Simulation summary

Formula  Symmetry  Method  Theoretical band gap [eV]  observed
CdSe (cadmium selenide)  Pmmn  M06-SX  1.68  CdSe (phase not stated): band gap 1.74 eV (bulk material)